DFT results

Q: What does r2SCAN give for Ca4Pt (space group Pm-3m)?
A: The D_calc is 3.255 g/cm3, the mean distance to the closest neighbouring atom is 3.064 angstrom, the cell length a is 5.660 angstrom and the avg. NN distance at the Pt site (6 neighbors) is 2.830 angstrom.

Task: estimate the r2SCAN result for NbCo5 (space group No. 65).
Answer: cell length a 3.558 angstrom, lattice parameter c 3.577 angstrom, D_calc 9.172 g/cm3, mean distance to the closest neighbouring atom 2.458 angstrom and average bond length from Nb to its 12 closest atoms 2.594 angstrom

Task: estimate the DSH result for zircon-type BNbO4.
Answer: calculated band gap 4.94 eV

Task: estimate the r2SCAN result for Al3BP4 (space group P63mc).
Answer: D_calc 2.475 g/cm3, mean distance to the closest neighbouring atom 2.137 angstrom, cell length a 7.396 angstrom, lattice parameter c 6.107 angstrom, average bond length from B to its 4 closest atoms 2.032 angstrom and average bond length from Al to its 4 closest atoms 2.362 angstrom

Task: estimate the r2SCAN result for RbGeP (space group No. 160) (remark: without LO-TO splitting).
Answer: highest optical phonon frequency at Γ 353 cm-1

Q: What does r²SCAN+SOC give for Mg2Au3Zn3 (space group No. 38) (at the lattice parameters of Mg2Ir3Zn3)?
A: The density of states N(E) averaged over approximately E_F ± 0.2 eV is 0.210 states/eV per atom.

Task: estimate the PBEsol+D3(BJ) result for indium sulphide (In2S3) (space group No. 44) (+2% strain along [100], no Poisson relaxation).
Answer: elastic strain energy 1.825 meV atom⁻¹ and uniaxial normal stress (compression negative) 1.534 GPa

Task: estimate the PET-MAD-S 1.6 (machine-learned potential) result for ScCuO2 (space group No. 12).
Answer: average κ_L at room temperature 30.01 W/(m K) and lattice thermal conductivity (κ_xx + κ_yy + κ_zz)/3 at room temperature with one isotope per element 30.65 W/(m K)

Q: What does HLE17 give for LaSnP2 (space group P4/mmm) (remark: doubtful)?
A: The density of states N(E) averaged over approximately E_F ± 0.4 eV is 0.374 states/eV per atom.

Q: What does r2SCAN give for half-Heusler TiPtGe (under biaxial strain of -3% in the (110) plane)?
A: The static relative permittivity is 21.8.

Q: What does HSE06 give for PdNiAuIn (space group No. 47) (under biaxial strain of -3% in the (001) plane)?
A: The cell volume per atom is 15.1 Å^3/atom.

Task: estimate the PBEsol result for Au3PSe4 (space group No. 31).
Answer: calculated direct gap E_g,dir 0.549 eV

Task: estimate the HSE06 result for CdO (space group Fm-3m).
Answer: calculated band gap 0.93 eV
Experiment gives it a band gap of 0.84 eV (rocksalt, 300 K, indirect).

Q: What does r²SCAN+D3(BJ)-ATM give for CaAuHg3 (space group I4mm)?
A: The density of states N(E) averaged over approximately E_F ± 0.2 eV is 0.424 states/eV per atom.

Task: estimate the MGGAC result for Co3Si (space group No. 221) (under biaxial strain of -0.75% in the (111) plane).
Answer: magnetic moment 1.16 μ_B/atom

Task: estimate the r2SCAN result for BaGeTeO6 (space group No. 188).
Answer: enthalpy of formation -1.96 eV per atom

Task: estimate the HISS result for Hf5Al (space group No. 65) (remark: without LO-TO splitting).
Answer: highest optical phonon frequency at Γ 238 cm-1

Task: estimate the LDA result for AgBS2 (space group No. 4).
Answer: cell volume per atom 17.0 Å^3/atom

Q: What does r²SCAN50 give for YCrF6 (space group No. 148)?
A: The calculated band gap is 11.77 eV.

Q: What does HSE06 give for CaRuCuSi2 (space group No. 119)?
A: The calculated band gap is 0.00 eV.

Task: estimate the SevenNet-l3i5 (machine-learned potential) result for MnIr2 (space group No. 65) (ε_[010] = +1.2%, uniaxial).
Answer: minimum optical phonon frequency ω_min at the Γ point (imaginary modes negative) 85.40 cm-1

Task: estimate the PET-OMat-S (machine-learned potential) result for MoW2AlN4 (space group P3m1).
Answer: cell volume per atom 11.6 Å^3/atom

Q: What does PBEsol give for Al2SSe2 (space group Cm)?
A: The cell volume per atom is 23.4 Å^3/atom.

Task: estimate the PBEsol result for ScCoFeGe2 (space group No. 22).
Answer: calculated band gap 0.00 eV